Simulation summary

Compound  Space group  System  Theory  Result
Ca2LaTaO6  C2/m  +3.38% shear strain between [100] and [010]  r²SCAN  mean NN distance 2.099 angstrom; minimum first-shell distance around Ca 2.334 angstrom; longest Ca–neighbour distance in the first coordination sphere 2.477 angstrom
GaAl2As3  P31m  on the lattice of GaAl2P3  r²SCAN  mean NN distance 2.367 angstrom; average of the 4 shortest interatomic distances from the As site 2.369 angstrom
CuAgZn2  Fm-3m, no. 225  with the lattice vectors of PdAgZn2  r²SCAN  mean NN distance 2.671 angstrom; average of the 8 shortest interatomic distances from the Cu site 2.671 angstrom
AgInTe2  R-3m, no. 166  with the lattice vectors of AgBiTe2  PBEsol  mean NN distance 3.017 angstrom; average of the 6 shortest interatomic distances from the In site 3.096 angstrom
ScS2  C2/m  on the lattice of LuS2  r²SCAN  mean NN distance 2.442 angstrom; average of the 7 shortest interatomic distances from the Sc site 2.741 angstrom
KICl2  R-3m  on the lattice of RbICl2  HSE06  mean NN distance 2.819 angstrom; average of the 14 shortest interatomic distances from the K site 3.879 angstrom
Pt3TeSSe4  P3m1, no. 156  +2% equibiaxial strain in (0001), other strain components zero  r²SCAN+D3(BJ)  mean NN distance 2.540 angstrom; minimum first-shell distance around S 2.501 angstrom; longest S–neighbour distance in the first coordination sphere 2.501 angstrom
Cd2HfZn3  P4/mmm, no. 123  with the lattice vectors of Mg2HfZn3  r²SCAN  mean NN distance 2.818 angstrom; average of the 14 shortest interatomic distances from the Cd site 3.008 angstrom